{"formula": "CoMn₈", "sg": "I4/mmm, #139", "case": "keeping the CoNi₈ lattice", "xc": "DFT (PBEsol)", "frequency of the lowest Γ-point optical mode (negative values denote imaginary frequencies) [1/cm]": 119.9}
{"formula": "AlVGe", "sg": "P4/nmm", "xc": "DFT (PBEsol)", "frequency of the lowest Γ-point optical mode (negative values denote imaginary frequencies) [1/cm]": 101.1}
{"formula": "NbNS", "sg": "Immm, #71", "xc": "r2SCAN meta-GGA", "frequency of the lowest Γ-point optical mode (negative values denote imaginary frequencies) [1/cm]": 136.3}
{"formula": "3R-niobium disulphide", "sg": "R3m, #160", "xc": "optB88-vdW", "frequency of the lowest Γ-point optical mode (negative values denote imaginary frequencies) [1/cm]": 206.6}
{"formula": "SrGeP2", "sg": "I-42d", "xc": "SevenNet-0+D3(BJ) (machine-learned potential)", "remark": "doubtful: it relaxed to a cell whose proportions differ from the given one's by over 8%", "frequency of the lowest Γ-point optical mode (negative values denote imaginary frequencies) [1/cm]": 51.73}
{"formula": "PbB₂ZrS₃O₃", "sg": "P1, #1", "xc": "DFT (PBEsol)", "frequency of the lowest Γ-point optical mode (negative values denote imaginary frequencies) [1/cm]": 55.38, "mean electronic dielectric constant ε_∞": 6.353, "n_∞ (orientational average)": 2.521}
{"formula": "Sn₂HfSiO₆", "sg": "R3, #146", "case": "-1% equibiaxial strain in (0001)", "xc": "rVV10", "frequency of the lowest Γ-point optical mode (negative values denote imaginary frequencies) [1/cm]": 110.8}
{"formula": "SrBePH", "sg": "P3m1, #156", "case": "keeping the CaBePH lattice", "xc": "PET-OMAD-S (machine-learned potential)", "frequency of the lowest Γ-point optical mode (negative values denote imaginary frequencies) [1/cm]": 231.3}
{"formula": "BaCu₂GeS₃Se", "sg": "P1, #1", "case": "-1% equibiaxial strain in (100)", "xc": "r2SCAN meta-GGA", "frequency of the lowest Γ-point optical mode (negative values denote imaginary frequencies) [1/cm]": 31.71}
{"formula": "ZnGa₄P₄S", "sg": "R3m, #160", "xc": "r2SCAN meta-GGA", "frequency of the lowest Γ-point optical mode (negative values denote imaginary frequencies) [1/cm]": 57.55, "mean electronic dielectric constant ε_∞": 8.531, "n_∞ (orientational average)": 2.921}
{"formula": "ordered Ta₀.₇₅Nb₀.₂₅W", "sg": "P4/mmm, #123", "xc": "DFT (PBEsol)", "frequency of the lowest Γ-point optical mode (negative values denote imaginary frequencies) [1/cm]": 52.95, "phonon-induced electrical resistivity parallel to the basal plane at 300 K [μΩ cm]": 5.341, "phonon contribution to the c-axis resistivity at 300 K [μΩ cm]": 6.429, "total EPC strength λ": 0.345, "electron mean free path λ (300 K) [nm]": 13.49}
{"formula": "InSeS", "sg": "P2₁/c, #14", "xc": "r2SCAN meta-GGA", "frequency of the lowest Γ-point optical mode (negative values denote imaginary frequencies) [1/cm]": 44.64, "mean electronic dielectric constant ε_∞": 7.127, "n_∞ (orientational average)": 2.670}